Compound, Symmetry, Method, Drude plasma frequency [eV], Root mean square (RMS) electron velocity on the Fermi surface [×10⁵ m/s], Figure of merit ρ0λ [×10⁻¹⁶ Ω m²], Minimum plasma frequency [eV], ħω_p (max) [eV], Resistivity–mean free path product along the best axis [×10⁻¹⁶ Ω m²]
Ti₄Ni₂Pt₃, "C2/m, no. 12", DFT (r2SCAN), 2.69, 2.27, 17.6, 2.27, 3.06, 15.2
Sc₃VO, "P4/mmm, no. 123", DFT (r2SCAN), 1.38, 1.68, 49.0, 1.36, 1.39, 46.3
Mn2Sn(PO4)3, R-3c, r2SCAN+U, 0.77, 1.46, 127, 0.66, 0.83, 113
Ba2ZnIn, P4/mmm, DFT (r2SCAN), 3.34, 4.65, 23.7, 2.81, 4.19, 14.9
D019 Mg₃Al, -, DFT (r2SCAN), 7.03, 9.21, 9.76, 6.88, 7.31, 9.09
La₄AgTe₃, "P2/c, no. 13", r2SCAN+rVV10, 1.82, 2.20, 35.0, 1.49, 2.20, 25.4
Sc₂NiPtC, "P4/mmm, no. 123", DFT (r2SCAN), 3.78, 3.82, 14.9, 3.45, 4.37, 10.2
ScTiAg₄, "P4/mmm, no. 123", DFT (r2SCAN), 3.15, 4.39, 23.1, 2.05, 3.57, 17.8